Calculations on the (010) surface of Ca2ScOsO6 (space group P21/c) (5.6 Å film) with DFT (PBEsol) (remark: not the ground state) yield a max. atomic spin moment m_s of 1.291 μB. With PBEsol+SOC, we obtain for GdCuO2 (space group R-3m) a max. atomic spin moment m_s of 6.717 μB and a largest single-atom μ_orb (magnitude) of 0.025 μB.